r2SCAN+rVV10 run on K(110)–ZnF2(110) (rutile type) interface (remark: this method failed its lab check) finished: work of separation = 0.80 J/m², work of adhesion (at most twice the metal's surface energy) = 0.26 J/m², contact angle = 0 degrees